Calculated properties

Sr4CuAu (P4/mmm) was studied in DFT (LDA), where its volume equals 33.2 Å³ per atom.